Computed values

[DFT-PBEsol] ordered Sn0.5Ge0.5Se0.5Te0.5 [Amm2], -2.25% (001) biaxial strain: strain energy = 14.35 meV per atom, mean in-plane stress (negative in compression) = -4.020 GPa
[SevenNet-l3i5 (machine-learned potential)] beta-Si3N4 [P63/m], +3.6% biaxial strain in the (0001) plane, other dimensions held: strain energy = 45.52 meV per atom, mean in-plane stress (negative in compression) = 17.85 GPa
[MACE-MPA-0+D3(BJ) (machine-learned potential)] GeSiN2O [Cc], -2% [010] uniaxial strain: strain energy = 2.382 meV per atom, σ (uniaxial, tension positive) = -2.914 GPa
[rigid-ion Morse (force field)] ordered SrZr0.5Ti0.5O3 [I4/m], +1.5% (110) biaxial strain: strain energy = 5.456 meV per atom, mean in-plane stress (negative in compression) = 4.313 GPa
[PET-OMat-S+D3(BJ) (machine-learned potential)] CsReN2F2 [C2/c], +2% [100] uniaxial strain: strain energy = 0.746 meV per atom, σ (uniaxial, tension positive) = 0.692 GPa
[SevenNet-0+D3(BJ) (machine-learned potential)] hexagonal BaTiS3 [P63/mmc], -1% uniaxial strain along [1-100]: strain energy = 0.431 meV per atom, σ (uniaxial, tension positive) = -0.627 GPa
[PET-MAD-S 1.6 (machine-learned potential)] ordered Hf0.75Zr0.25O2 [I-42m], +3% [001] uniaxial strain: strain energy = 8.708 meV per atom, σ (uniaxial, tension positive) = 7.832 GPa
[PET-OMat-S (machine-learned potential)] TiNbW2Co8 [P3m1], +0.75% (11-20) biaxial strain: strain energy = 1.644 meV per atom, mean in-plane stress (negative in compression) = 2.802 GPa
[PET-OMat-S (machine-learned potential)] CaIn2Si2 [P4mm], +1% [001] uniaxial strain: strain energy = 0.370 meV per atom, σ (uniaxial, tension positive) = 0.418 GPa
[MACE-MPA-0 (machine-learned potential)] Ga3PAs2 [Cm], +2% strain along [010], no Poisson relaxation: strain energy = 3.544 meV per atom, σ (uniaxial, tension positive) = 2.448 GPa
[PET-OMAD-S (machine-learned potential)] MgAgCu [Imma], +2% strain along [010], no Poisson relaxation: strain energy = 2.741 meV per atom, σ (uniaxial, tension positive) = 2.614 GPa
[MEAM (force field)] Al3Fe [Pm-3m], -2.4% (110) biaxial strain: strain energy = 8.042 meV per atom, mean in-plane stress (negative in compression) = -3.671 GPa